amorphous SiO₂ bearing 4.1 OH groups per square nanometer, surface O atom (bonded to Si, and to V of the adsorbate; accepting an H bond from O; 0.6 Å below the adsorbate-free surface's top heavy atom; one of 2 alike) beside the adsorbed product of the step O-H* + O-VOCl2* → (O)2VOCl* + HCl (earlier: VOCl3 binds at O-H and loses Cl as HCl), surface coverage 0.69 nm⁻²; r2SCAN ΔSCF on r2SCAN+rVV10 geometries (remark: its lab check passed, but had no case like this; one small patch, and a learned potential made the glass; the surface is metastable, as it has a lower form; the product may have lower forms); O 1s core ionization energy (relative to the vacuum level of the surface with no adsorbate, calibrated using one experimental peak): 538.09 eV; O 1s relative binding energy (substrate line set to zero): -0.12 eV; O 1s initial-state shift vs. the substrate line: 0.71 eV; core-hole screening contribution to the O 1s BE shift relative to the substrate signal: -0.83 eV